DFT results

| crystal | symmetry | case | method | net magnetic moment μ [μB per atom] |
|---|---|---|---|---|
| Fe<sub>2</sub>Pt<sub>5</sub>Zn | I4/mmm, tetragonal | antiferromagnetic order between adjacent (100) planes | r2SCAN | 0.0 |
| TiMoTaO<sub>6</sub> | P-31c, trigonal | -3% uniaxial deformation along [11-20] | r2SCAN | 0.3 |